Calculated properties

Within r2SCAN+rVV10, B2H6 on the Si(100)-(2×1):F surface, one F on every dimer atom (non-dissociative adsorption, θ = 0.85 nm⁻²) is found to have a deformation energy of the surface of 0.02 eV, a deformation energy of the adsorbate of 0.00 eV, an interaction energy of the deformed adsorbate and surface of -0.28 eV and a nonlocal dispersion term of the adsorption energy of -0.15 eV.

The K_i defect in ceria (CeO2) (Fm-3m, No. 225) was studied in r2SCAN with HSE06 band edges (remark: a lower state may be missing; a further charge may be stable), where its highest stable charge equals 1 e and its lowest stable charge equals 0.00 e.

Within HSE06 on r2SCAN geometries, an O atom (bonded to 1 In and 3 Zn; 2.94 Å from the defect) at an O vacancy (charge +2; the missing O was bonded to 2 In and 1 Zn; nearest metals In at 2.3 Å, Zn at 2.4 Å, In at 2.6 Å, Zn at 2.9 Å and In at 3.1 Å) in amorphous In-Ga-Zn oxide (In:Ga:Zn = 4:1:1) (remark: such values missed their lab check; a learned potential made the glass) is found to have a quadrupole coupling C_Q of ¹⁷O of -0.97 MHz.

gaseous InH3(SMe2) (name: (dimethyl sulfide)trihydridoindium) was studied in G0W0@ωB97X-D3(BJ)//ωB97X-D3(BJ) (remark: not checked against measurements), where its binding energy of occupied level 8 (counted from the highest, with levels of like energy grouped) equals 16.1 eV, its binding energy of occupied level 9 (counted from the highest, with levels of like energy grouped) equals 16.3 eV, its binding energy of occupied level 10 (counted from the highest, with levels of like energy grouped) equals 20.5 eV, its binding energy of occupied level 11 (counted from the highest, with levels of like energy grouped) equals 23.4 eV, its binding energy of occupied level 12 (counted from the highest, with levels of like energy grouped) equals 23.7 eV and its binding energy of occupied level 13 (counted from the highest, with levels of like energy grouped) equals 26.1 eV.